Simulation summary

compound	symmetry	case	method	remark	ΔE relative to the R3 configuration [meV/atom]
GaAl3O6	R-3	-	PBE+D3	doubtful: it includes the strain energy of another functional's geometry	4.174
Ga3InO6	#148	ordered R-3 structure with 12% unlike-atom pairs	GFN1-xTB (tight binding)	-	22.63